rutile GeO2, substitutional Ir on the Ge site (Ir_{Ge}), charge 0, spin 1/2, about D2h symmetry, nucleus: Ge with 6 O at 1.86 to 1.92 Å, 2.92 Å from the atom with the most spin, mean of 2 alike
functional: DD-PBE0 on HSE06 geometries
remark: the isotropic part lacks core polarization
isotropic ⁷³Ge hyperfine coupling a: 2.33 MHz
axial ⁷³Ge hyperfine coupling b (A∥ = a + 2b): -0.07 MHz

diamond-cubic Ge [Fd-3m, #227], H interstitial defect (H_{i}), at the measured lattice, charge 0, spin 1/2, about D3d symmetry, nucleus: Ge with 4 Ge at 2.43 to 2.45 Å, 5.92 Å from the atom with the most spin, mean of 6 alike
functional: r2SCAN on HSE06 geometries
remark: this charge is never the stable one; probably depends on the cell's size; the isotropic part lacks core polarization
isotropic ⁷³Ge hyperfine coupling a: -17.9 MHz
axial ⁷³Ge hyperfine coupling b (A∥ = a + 2b): -0.36 MHz

zinc-blende SiGe [F-43m], Fe on Si's site, an ordered alloy, charge 0, spin 2, about C3v symmetry, nucleus: Ge with 3 Si at 2.39 to 2.40 Å and 1 Fe at 2.47 Å, 2.47 Å from the atom with the most spin
functional: DD-PBE0 on HSE06 geometries
remark: the isotropic part lacks core polarization
isotropic ⁷³Ge hyperfine coupling a: 0.49 MHz
axial ⁷³Ge hyperfine coupling b (A∥ = a + 2b): 0.73 MHz